First-principles data

Sc₄BiSe₂ [P2₁/m], Sb_Bi center, substituted fraction x = 1/4 by optB88-vdW -> DOS within ~0.4 eV of EF 0.696 states/eV per atom
ordered GaAs₀.₇₅Sb₀.₂₅ [I-42m] by HSE06 hybrid DFT -> calculated width of the largest electronic gap close to EF 1.016 eV, calculated electronic gap between occupied and empty levels 1.016 eV; vs measured: GaAs0.75Sb0.25 (alloy, F-43m): band gap 1.08 eV (film, 300 K, photoemission)
MgNiSi3 [C2/m], Cu substituting for Ni, 1 in 10 by r2SCAN meta-GGA -> energy of substitution 1.33 eV
PdCuAl₂ [Fm-3m] by r2SCAN meta-GGA -> V/N 13.6 Å3/atom